First-principles data

Compound	Space group	System	Method	Remark	E$_{vac}$ − E$_{F}$ [eV]
(111) alpha-tin surface	-	H-passivated thin film, t = 15.1 Å	DFT-LDA	-	4.66
(001) orthorhombic CoCu$_{3}$ surface	Cmcm	5.3 Å slab	DFT (PBEsol)	-	4.78
(100) orthorhombic CoAgIr surface	Imm2	4.0 Å slab	DFT (PBEsol)	-	4.39
(110) half-Heusler niobium iron antimonide surface	-	10.4 Å slab	DFT-LDA	-	4.39
Ni$_{2}$MnGa	-	slab model of the (100) surface, ~8 Å thick ({110} of the parent tetragonal lattice)	DFT (PBE)	-	4.45
Sb$_{4}$S$_{3}$Te$_{3}$	-	iodine dopant on a tellurium site (site 1 of 3) in a sheet, site fraction 1/6	HSE06 hybrid DFT	doubtful	4.97
(0001) hexagonal Nb$_{3}$S$_{4}$ surface	P6$_{3}$/m	8.4 Å slab	DFT (PBEsol)	-	4.37
(100) D022 niobium trialuminide surface	I4/mmm	7.7 Å slab	r2SCAN meta-GGA	-	4.34
(101) tetragonal AgAu surface	P4/mmm	14.1 Å slab	r2SCAN meta-GGA	-	4.73
(111) L12 Ag$_{3}$In surface	-	7.3 Å slab	PW91	-	4.35
monoclinic TaTi$_{2}$Se$_{6}$	C2/m	2D sheet, 2 monolayers	r2SCAN+rVV10	-	5.19
Ca$_{2}$CuO$_{2}$Br$_{2}$	-	tellurium dopant on a bromine site in a sheet, site fraction 1/8	optB88-vdW	doubtful	5.70